Simulation summary

PBEsol gives a (210)-oriented surface of ScTiRu2 intermetallic (P4/mmm) a vacuum work function of 3.82 eV. r2SCAN gives In3K3Ge12Si8 (Pm-3n) an incompressibility of 62 GPa. PBEsol, quasi-harmonic to first order predicts that UCoC2 (uranium cobalt carbide) (P4/nmm) has an average linear thermal expansion coefficient at 300 K (PBEsol) of 6.3 ppm/K, an average linear thermal expansion coefficient from 300 to 1000 K calculated with PBEsol of 7.6 ppm/K, an average Grüneisen parameter at 300 K (PBEsol) of 1.68 and a thermal pressure coefficient αK_T at 300 K (PBEsol) of 5.16 MPa/K. the bands' velocities (r2SCAN, with PBEsol's spin-orbit correction) gives zeta-Ta4C3 (spin-orbit: if heavy) a ħω_p (r²SCAN) of 3.82 eV. r2SCAN predicts that a (0001)-oriented surface of BeAl2O4 (beryllium aluminum oxide) (R-3) has a surface energy per unit area of 1.57 J m⁻². In experiments on WO3 (P21/c), the electronic permittivity is 5 (300 K). r2SCAN+U predicts that WO3 (tungsten oxide) (P63/m) has an electronic contribution to the dielectric constant of 3.41, a lowest optical phonon frequency ω_opt(Γ) of 37 cm^-1, a maximum phonon frequency ω_max at Γ (with NAC) of 1057 cm^-1, a lowest polar transverse optical phonon frequency ωTO of 98 cm^-1 and a static birefringence of 0.51. r2SCAN+rVV10 gives PbHfCl6 (lead hafnium chloride) (R-3) a ΔEf of -1.89 eV per atom. the Boltzmann equation for a metal (on r2SCAN's electron-phonon coupling, with PBEsol's spin-orbit correction) gives TiW3B4 (titanium tungsten boride) (Pmm2) (spin-orbit: if heavy) a ρph(300 K) from r2SCAN with any SOC correction of 17.35 μΩ·cm, an e-ph-limited resistivity at 300 K, minimised over current direction of 13.74 μΩ·cm, an electrical resistivity anisotropy ratio (max/min) of 1.72, an electron MFP at 300 K (r²SCAN, incl. SOC correction if any) of 7.2 nm, a τ_Drude (300 K, r2SCAN, SOC-corrected where applicable) of 10.1 fs and an electrical resistivity of a square nanowire 8 nm wide at 300 K (r2SCAN, with any SOC correction) of 24.8 μΩ·cm. r2SCANh predicts that Lu2W3O12 (lutetium tungsten oxide) (P-421m) has a calculated smallest valence-to-conduction band separation at the same k-point of 5.59 eV, a mass per unit volume of 6.55 g/cm3 and a decomposition energy ΔEd (compound minus competing phases) of 19 meV per atom. HSE06, of the electrons alone, at long wavelengths predicts that CuGeAsS (R3m) has a n_max − n_min of 0.117 and an optical index n of 3.331. r2SCAN predicts that the (001) Rh5Al3Mn2Be2Se16 surface (P2/m) has an IP of 5.54 eV. Boltzmann equation in PET-MAD, on a structure that the potential relaxed and DFT didn't gives TiSi2N4 (P21/m) (temperature: 300) a directionally averaged lattice contribution to the thermal conductivity at 300 K (MLFF + BTE) of 45.45 W/m·K, a κph at 300 K along the most thermally conductive direction, from the BTE using a machine learning potential (MLP) of 79.23 W/m·K, a LTC in the most thermally resistive direction at 300 K from the phonon Boltzmann equation with MLIP force constants of 22.32 W/m·K, a ratio of maximum to minimum directional lattice thermal conductivity at 300 K from the Boltzmann transport equation with a machine learning interatomic potential of 3.55, a mean lattice contribution to the thermal conductivity at 300 K with all elements monoisotopic (Boltzmann equation, machine-learnt potential) of 46.47 W/m·K and a MLIP-BTE average phonon linewidth normalized by frequency at 300 K of 0.50 %. r2SCAN predicts that WBi4O8Te (Ima2) has a net magnetic moment μ of 0.00 μ_B/atom. r2SCAN gives HfNb2Cu intermetallic (P4/nmm) a ΔEf of -0.07 eV per atom. r2SCAN+rVV10 gives CuCrSnS3 (copper chromium tin sulfide) (Pnma) a calculated VBM–CBM gap of 0.54 eV. r2SCAN+rVV10 predicts that Au2MoO4 (gold molybdenum oxide) (C222) has a mass per unit volume of 8.46 g/cm3, a decomposition energy ΔEd (compound minus competing phases) of 161 meV per atom and a cohesive energy (E_coh) of 4.65 eV per atom. r2SCAN+rVV10 gives Se3S (P3121) a volume per atom of 26.3 Å3/atom. HSE06+D3 gives Cu4Ge2HI4Br (P-3m1) a volume per atom of 24.6 Å3/atom. Boltzmann equation in r2SCAN gives Ga2Be5N2S5 (R3m) (temperature: 300, grain: 20) a r2SCAN BTE lattice thermal conductivity at 300 K, averaged over x, y and z of 66.42 W/m·K, a worst-direction phonon thermal conductivity kph at 300 K (Boltzmann transport, r2SCAN) of 29.63 W/m·K, a κL,max/κL,min at 300 K (r2SCAN, BTE) of 2.86, an average frequency-normalised phonon linewidth at 300 K (Boltzmann transport, r2SCAN) of 0.32 %, a fractional contribution of intermode tunnelling to κph at T = 300 K from the phonon Boltzmann equation in r2SCAN of 0.71 % and a r²SCAN κl,avg at T = 300 K and grain size d = 20 nm of 12.56 W/m·K. r2SCAN+rVV10 predicts that Li3P (lithium phosphide) (P63/mmc) has a volume per atom of 13.3 Å3/atom. HSE06 predicts that ordered Sn0.1Ge0.5Si0.4 (P21) has a volume per atom of 22.6 Å3/atom. r2SCAN, from the Fermi surface predicts that CsRh2P2 (cesium rhodium phosphide) (I4/mmm) has an average plasma frequency ωp of 3.38 eV. r2SCAN+rVV10 predicts that the (001) MoCsOBr3F2 surface (P-1) has a surface energy per unit area of 0.10 J m⁻². the Bethe-Salpeter equation (on r2SCAN's bands, from G0W0's gap) gives Sc2Si2O7 (P43212) (gap: G0W0) a calculated first bright exciton energy (based on the G0W0 gap) of 6.69 eV. r2SCAN gives ordered Ga0.25Al0.75 (Pm-3m) a mass per unit volume of 3.89 g/cm3, a decomposition energy ΔEd (compound minus competing phases) of 58 meV per atom, a cohesive energy (E_coh) of 3.35 eV per atom and a N(EF) of 0.42 per eV per atom. r2SCAN+rVV10 gives a (001)-oriented surface of Y2Bi3Te (yttrium bismuth telluride) (P4/nmm) a vacuum work function of 5.13 eV. HSE06 predicts that Ca3Fe2O7 (Cmc21) has a calculated VBM–CBM gap of 0.00 eV. r2SCAN predicts that Th4Fe3H22 (thorium iron hydride) (P-43m) has a calculated VBM–CBM gap of 1.57 eV. r2SCAN predicts that Mg3ScO4 (magnesium scandium oxide) (Pm-3m) has a modulus of rigidity (G) of 107 GPa and a Young modulus of 259 GPa. r2SCANh gives chalcopyrite ZnSiSb2 a volume per atom of 27.3 Å3/atom. r2SCAN predicts that ReGaGe (I4mm) has a mass per unit volume of 12.62 g/cm3, a decomposition energy ΔEd (compound minus competing phases) of 35 meV per atom and a cohesive energy (E_coh) of 4.79 eV per atom. r2SCAN predicts that a (110)-oriented surface of TaNb2O6 (tantalum niobium oxide) (P42/mnm) has a surface energy per unit area of 1.16 J m⁻².